DFT results

At the PBEsol on r2SCAN geometries level, vanadium in place of an tantalum atom in amorphous Cu₅₀Ta₅₀ (mean over sites) (remark: not checked against measurements; a learned potential made the glass; only 2 sites gave a value; sites were chosen for an easy hop of the host's atom) shows a binding energy to a neighboring Ta vacancy (positive = attractive) of -0.38 eV and an energy barrier for hopping into an adjacent Ta vacancy of 0.42 eV.
At the r2SCAN level, niobium in place of an tantalum atom in amorphous Cu₅₀Ta₅₀ (mean over sites) (remark: not checked against measurements; a learned potential made the glass; only 2 sites gave a value; sites were chosen for an easy hop of the host's atom) shows a binding energy to a neighboring Ta vacancy (positive = attractive) of 0.01 eV and an energy barrier for hopping into an adjacent Ta vacancy of 0.34 eV.